r2SCAN shifted to the HSE06 gap predicts that Rb3CoRh2S6 [C2/m] has a calculated absorption onset relative to the band gap of 0.11 eV, a photon energy at which the direct absorption coefficient reaches 10 μm⁻¹ of 2.70 eV, an absorption coefficient at 589 nm from direct transitions of 0.00 per μm and a photovoltaic efficiency limit of a 0.5 μm film from direct optical transitions of 12.9 %.
r²SCAN predicts that Nb10Ge6C [P-31m] has a Nb 4d electron count per atom (filled states) of 4.3, a mean energy of the filled niobium 4d states measured from the Fermi level of -2.86 eV, a Ge 4s electron count per atom (filled states) of 1.2, a mean energy of the filled germanium 4s states measured from the Fermi level of -9.85 eV, a Ge 4p electron count per atom (filled states) of 2.8 and a mean energy of the filled germanium 4p states measured from the Fermi level of -3.88 eV.
r2SCAN+U gives Mg3Co2O7 [Cmc21] a Co 3d electron count per atom (filled states) of 6.9, a DOS-weighted average of E − E_VBM over occupied Co 3d states of -3.51 eV, an O 2p electron count per atom (filled states) of 5.1 and a DOS-weighted average of E − E_VBM over occupied O 2p states of -2.52 eV.
r2SCAN+rVV10 gives (H5O2)2(SO4) [P-421c] a pressure coefficient of the band gap dE_g/dP of 161 meV/GPa, a calculated band gap volume deformation potential of -2.29 eV and a bulk modulus of 14.2 GPa.
r²SCAN gives Ti3AuAl2 [P4/mmm] an electric field gradient (EFG) Vzz at aluminum nuclei of -2.52 ×10²¹ V/m², an EFG asymmetry parameter η at the Al site of 0.00, a magnitude of CQ(Al) of 8.92 MHz and a highest-frequency Al NQR line of 2.68 MHz.
r²SCAN gives Sc3HfCu2 [P4mm] a V/N of 19 Å3/atom.
r²SCAN predicts that ZrPt2Cu [Pmmn] has a plasma frequency ωp of 4.96 eV, a vF,rms of 6.56 ×10⁵ m/s, an interconnect figure of merit ρλ of 14.1 ×10⁻¹⁶ Ω m², a ħω_p,min of 3.48 eV, a largest principal value of ωp of 5.80 eV and a resistivity–mean free path product along the best axis of 10.8 ×10⁻¹⁶ Ω m².
r²SCAN gives Ce2VO2Se2 [C2/m] a m(Ce) of 0.96 Bohr magnetons and a m(V) of 2.08 Bohr magnetons.